{"formula": "reactant-side complex (C6H5NH2 + Si(NH2)(OSiH3)3 → NH3 + Si(OSiH3)3(NHC6H5), gas phase)", "case": "singlet; second reactant: a molecular model of an amino group on oxide; surface modeled: silicon oxynitride", "xc": "r2SCAN-D4//ωB97X-D3(BJ)", "remark": "not checked against measurements", "enthalpy at 298 K with respect to the infinitely separated reactants [kJ mol⁻¹]": -26.1}
{"formula": "P42/nmc-phase ZrO2 whose cation sites are 18.8% Nd and whose O sites are 4.69% vacant, the vacancies compensating the dopant", "case": "no applied stress, one SQS realization with cell contents Zr26Nd6O61", "xc": "PBEsol", "remark": "not checked against measurements; the tetragonal cell is distorted, and is tetragonal only on average; nearer to cubic than to tetragonal", "average high-frequency dielectric constant ε∞": 5.36}
{"formula": "electron-impact fragmentation of CF3CH2I gas into the cation CH2ICF2⁺ and the atomic anion F⁻", "case": "parent molecule: 1,1,1-trifluoro-2-iodoethane", "xc": "CCSD(T)//ωB97X-D3(BJ)", "remark": "not checked against measurements", "thermochemical threshold Eth(0 K) [eV]": 9.63}
{"formula": "baddeleyite (O2Zr)", "case": "Rh on the Zr site, total spin moment of 2 μB in the +1 charge state and 1 μB in the 0 charge state", "xc": "r²SCAN", "remark": "such values missed their lab check", "emission FWHM at 0 K for electron capture in charge state +1 [eV]": 0.48}
{"formula": "amorphous In-Ga-Zn-O (In:Ga:Zn = 2:1:3)", "case": "In atom (neighbours O at 2.05, 2.06, 2.11, 2.23 and 2.63 Å; nearest metal In at 3.30 Å; 7.67 Å from the defect) at an O vacancy holding one H (charge 0; as H on metal; the missing O was bonded to 3 In and 1 Zn; nearest metals In at 2.0 Å, In at 2.1 Å, Zn at 2.4 Å, Zn at 3.2 Å and Zn at 3.2 Å)", "xc": "LAK on r2SCAN geometries", "remark": "a learned potential made the glass; it may ionize in a larger cell; this form is never the stable one in HSE06", "s-orbital spin population in the atom's PAW sphere [electrons]": 0.002, "atomic p spin population (PAW sphere) [electrons]": 0.000, "on-site d spin population (PAW sphere) [electrons]": 0.000}
{"formula": "amorphous In-Ga-Zn oxide (In:Ga:Zn = 2:1:1)", "case": "In atom (bonded to 4 O at 2.01 to 2.13 Å), defect-free, quenched sample 1", "xc": "LAK on r2SCAN geometries", "remark": "such values missed their lab check, which had only other elements; a learned potential made the glass", "¹¹⁵In NQCC (C_Q) [MHz]": 206}
{"formula": "an adlayer of SiH on Ru/Si-terminated CsCl-type RuSi(110)", "case": "0.97 nm² cell", "xc": "r2SCAN+rVV10//rev-vdW-DF2", "remark": "not checked against measurements; at best metastable in rev-vdW-DF2", "average formation energy per adsorbate at a coverage of 9.3 nm⁻², relative to gas-phase SiH4 and H2 [eV]": -0.58}
{"formula": "monoclinic HfO2(010) between TiN(001) electrodes", "case": "added O atom (bonded to 3 Hf at 2.10 to 2.20 Å and 1 Ti at 2.16 Å; 2.1 Å into the monoclinic HfO2(010) from the electrode's outer plane) at interstitial O (2.1 Å into the monoclinic HfO2(010) from the electrode's outer plane) in a stack", "xc": "r2SCAN ΔSCF", "remark": "atoms' shifts narrowly missed their lab check; one small model of the interface; the stack has a lower, rebuilt form; includes a wider rearrangement of the stack; atoms move off their sites; the shift's zero is unsure by a few tenths of an eV", "ΔEB(O 1s) with respect to the mean EB 3 to 5.5 Å from the metal in monoclinic HfO2(010) without the defect [eV]": 0.20}
{"formula": "fully H-covered Si(110) surface (one terminal H per first-layer Si)", "case": "band of the Si-H stretch of SiH bonded to three Si (3 modes per cell) at the reacting site before the step Si-H* + SiMe3(NMe2) → Si-SiMe3* + HNMe2, 1.3 nm² supercell", "xc": "r2SCAN+rVV10", "remark": "not checked against measurements; this method's intensities are noisy on Si and Ge, and weak ones by twofold or more", "surface-normal component of the infrared intensity per cell [km/mol]": 27}
{"formula": "amorphous SiO2 with 4.1 OH per nm²", "case": "C atom (in a molecule with no bond to the surface; bonded to 2 H, C and Ru) of intact adsorbed RuCpEt(CO)2, coverage 0.69 per nm²", "xc": "PBEsol ΔSCF on r2SCAN+rVV10 geometries", "remark": "not checked against measurements; one small patch, and a learned potential made the glass; the surface is metastable, as it has a lower form", "core-level C 1s binding-energy shift (relative to C bonded to 2 H, C and Ru in gaseous RuCpEt(CO)2) [eV]": -0.64}
{"formula": "isolated slab with 5 metal-atom layers built from bulk P42/nmc Hf0.5Zr0.5O2 in the (101) orientation", "case": "indices for lattice parameters 3.6, 3.6 and 5.2 Å, cation planes alternately Hf and Zr, 1×2 slab, pristine surfaces", "xc": "r2SCAN+rVV10", "remark": "not checked against measurements", "effective coordination number (ECoN) of cation layer 1 from the higher-vacuum-level surface": 5.8, "effective coordination number (ECoN) of cation layer 2 from the higher-vacuum-level surface": 6.9, "effective coordination number (ECoN) of cation layer 3 from the higher-vacuum-level surface": 6.8, "effective coordination number (ECoN) of cation layer 4 from the higher-vacuum-level surface": 6.8, "effective coordination number (ECoN) of cation layer 5 from the higher-vacuum-level surface": 5.7}
{"formula": "amorphous Al2O3 with 7.2 OH per nm²", "case": "reaction [C2H5S2]* + MoO2Cl2 → Cl* + [C2H5S2]MoO2Cl at a full inhibitor layer of 1,2-ethanedithiol (bound by ethanedithiol + OH* → C2H5S2* + H2O; 2.7 per nm²), less one molecule per cell,, 1.11 nm² cell", "xc": "r2SCAN+rVV10", "remark": "one patch of a glass that a learned potential made; the slab has a lower form", "QTAIM charge of the reacting Al atom at the transition state [e]": 2.56, "QTAIM charge of the reacting S atom at the transition state [e]": -0.52, "QTAIM charge of the reacting Mo atom at the transition state [e]": 2.41, "QTAIM charge of the reacting Cl atom at the transition state [e]": -0.69}
{"formula": "gaseous Ta(iPr)F4⁺", "case": "doublet, cation of: tetrafluoro(isopropyl)tantalum", "xc": "ωB97X-D3(BJ)", "maximum Hirshfeld atomic spin population for F": 0.04}
{"formula": "interstitially dissolved oxygen at the asymmetric 22° boundary between (10 -9 -1 7) and (5 -11 6 7) facing planes in hcp ruthenium", "case": "site 40 of 136, sorted from most to least stable with an ML potential, 0.84 solute atoms nm⁻²", "xc": "r²SCAN", "remark": "not checked against measurements", "segregation energy, E_seg = E(segregated) − E(most stable site in bulk Ru) [eV]": -1.73}
{"formula": "amorphous InGaZnO4 of low density (5.24 g/cm³)", "case": "Zn atom (bonded to 5 O at 2.01 to 2.13 Å), defect-free, quenched sample 4", "xc": "r2SCAN with semicore states", "remark": "such values missed their lab check; a learned potential made the glass", "⁶⁷Zn C_Q [MHz]": 22.4}
{"formula": "amorphous In-Ga-Zn-O (In:Ga:Zn = 10:1:1)", "case": "In atom (bonded to 6 O; to 5 O without the defect; 3.08 Å from the defect) at interstitial H (charge +1; as a hydroxyl; nearest metals In at 2.5 Å, In at 2.6 Å, Zn at 2.8 Å, In at 3.1 Å and Ga at 3.3 Å)", "xc": "r²SCAN", "remark": "such values missed their lab check, which had only other elements; a learned potential made the glass; the sign means little, as η is near 1", "¹¹⁵In NQCC (C_Q) [MHz]": 236, "quadrupolar asymmetry": 0.95}
{"formula": "hydroxylated monoclinic HfO2(-111) with 2.3 terminal OH, 2.3 bridging OH and 2.3 H2O per nm², with O2 adsorbed", "case": "not dissociated, surface concentration 0.76E14 cm-2", "xc": "HSE06-D3//r2SCAN+rVV10", "remark": "not checked against measurements", "adsorbate binding energy Eb (more negative = stronger binding) [eV]": -0.16}
{"formula": "amorphous In-Ga-Zn-O (In:Ga:Zn = 5:1:6)", "case": "Zn atom (bonded to 4 O at 1.89 to 2.00 Å), defect-free, melt-quenched sample 4", "xc": "r²SCAN", "remark": "such values missed their lab check; a learned potential made the glass", "⁶⁷Zn C_Q [MHz]": -13.7, "quadrupolar asymmetry": 0.64}
{"formula": "the aqueous conversion of [La(C5H7O2)(H2O)7]²⁺ (tricapped trigonal prismatic, singlet, ligand bound by 2 carbonyl O) to [La(C5H7O2)(H2O)6]²⁺ (square antiprismatic, singlet, ligand bound by 2 carbonyl O)", "case": "balanced by liquid water; ligand, in any protonation state: acetylacetonate", "xc": "r2SCAN-D4/SMD//B3LYP-D4 with no outer waters", "remark": "not checked against measurements", "ΔG°(25 °C) [kJ mol⁻¹]": 2.7}
{"formula": "organosilicate glass (SiCOH) with two methyl groups to three Si (modelled as Si27C18O45H54)", "case": "reaction Si-O + NH3 → Si-NH2 + H-O of one molecule with one Si-O bond, at one 1.64 Å bond picked for a low transition state, with the attacked Si bonded to 3 O and 1 C, and the leaving O to 2 Si at an angle of 130° to the bond", "xc": "r2SCAN+rVV10", "remark": "this method missed its lab check on reaction energies; the glass is a bond-switching model", "reaction energy ΔE referenced to the isolated molecule and the bare glass, negative if favorable [eV]": 0.17}
{"formula": "3C-CSi", "case": "Be on the C site", "xc": "r2SCAN with HSE06 band edges", "remark": "an unsure finite-size correction; a charge may not be stable; such peaks were too low in GaN", "PL band maximum ħω_max for radiative capture of a CBM electron in charge state +3 [eV]": 0.69}
{"formula": "single Cu adatom at a close-packed step on Cu(100) with Si in every other edge site", "xc": "r2SCAN+rVV10", "remark": "this method missed its lab check on metal adatoms; the added element's arrangement is assumed", "adatom binding energy at the foot of the step, relative to the free atom (negative if bound) [eV]": -3.806}
{"formula": "PF3 on the (110) surface of molybdenum", "xc": "detailed balance with unit sticking on optB88-vdW//rev-vdW-DF2", "remark": "the same calculation in rev-vdW-DF2 missed its lab check on binding energies", "log10 k_des(200 °C) in s⁻¹": 0.9, "log10 k_des(300 °C) in s⁻¹": 3.6, "log10 k_des(400 °C) in s⁻¹": 5.4}
{"formula": "Cl/β-Mo2N(001) (single adatom, clean surface)", "xc": "rev-vdW-DF2", "adatom–Mo bond length (shortest) at the lowest-barrier diffusion transition state [Å]": 2.37, "transition-state height above the clean surface's topmost atom, for the lowest-barrier hop [Å]": 2.16, "Bader charge at the saddle point for the most favorable hop [e]": -0.60, "magnitude of the adatom's Hirshfeld magnetic moment (spin only) at the easiest hop's transition state [μB]": 0.00}
{"formula": "wurtzite AlN doped with 8.33% Gd on the cation sites", "case": "(0001) layer biaxially strained by +2%, one Al44Gd4N48 quasirandom cell, no configurational averaging", "xc": "r2SCAN+rVV10", "effective CN of Al": 4.0, "mean bond length at Al sites [Å]": 1.918, "effective CN of Gd": 4.2, "mean bond length at Gd sites [Å]": 2.246, "effective CN of N": 3.8, "mean bond length at N sites [Å]": 1.925}
{"formula": "gas-phase reaction NiF2 + SiH4 → NiHF + SiH3F", "xc": "r2SCAN-D4//PBE0-D3(BJ)", "remark": "not checked against measurements", "molar enthalpy of reaction, Δ_rH_m, at 298 K [kJ mol⁻¹]": -13.3}
{"formula": "gas-phase dissociation HfCp2H⁻ → HfCpH⁻ + Cp", "xc": "ωB97M-V//ωB97X-D3(BJ)", "remark": "not checked against measurements; a ground state's spin is unsure; more diffuse functions might bind the anion more", "0 K dissociation energy [eV]": 4.66}
{"formula": "the reaction NH2N* → NH2* + N* on N-terminated ε-TaN(10-11)", "xc": "harmonic transition-state theory on optB88-vdW//rev-vdW-DF2", "remark": "the same calculation in rev-vdW-DF2 missed its lab check on barriers", "log10 of the forward rate coefficient in s⁻¹ at 200 °C": 10.0, "log10 of the forward rate coefficient in s⁻¹ at 300 °C": 10.6, "log10 of the forward rate coefficient in s⁻¹ at 400 °C": 11.1, "common logarithm of the rate constant of the back reaction in s⁻¹ per site, at 300 °C and unit coverages": -10.0}
{"formula": "*CHCHCHCHCHCH → *CHCHCHCHCHC + *H over Ni(111)", "xc": "optB88-vdW//rev-vdW-DF2", "remark": "not checked against measurements", "reaction energy relative to isolated adsorbed species, without coadsorbate interactions [eV]": 0.00}
{"formula": "the gas-phase reaction [MoF5]2 → 2 MoF5", "xc": "r2SCAN-D4//PBE0-D3(BJ)", "remark": "not checked against measurements; a ground state's spin is unsure", "dissociation enthalpy at 298 K [kJ mol⁻¹]": 116.0}
{"formula": "polar Pca2₁ ZrO2 with cation-site fractions of 9.38% Y and 9.38% V", "case": "zero external stress, one Zr26Y3V3O64 SQS supercell, one domain, index 1 for the long axis and 3 for the polar axis, pointing along P relative to fluorite", "xc": "r²SCAN", "remark": "not checked against measurements; the polar phase is strongly distorted; uncertain, as one strain is very soft; functionals disagree widely", "d33 [pm/V]": -10.0}
{"formula": "NiSi2", "sg": "Fm-3m, no. 225", "case": "freestanding (111) thin film (t = 0.62 nm), 6 atomic planes, both sides ending in Si 0.78 Å above the adjacent Ni plane as cut, ordered N overlayer adsorbed on the upper side at 8 atoms nm⁻², current in the [10-1] direction at 300 K", "xc": "r²SCAN", "remark": "not checked against measurements; the adsorbed layer is unstable against desorbing as molecules; for the clean film: a slightly lower magnetic state may exist", "ballistic conductance ratio G/G_clean (same crystallographic direction)": 0.669}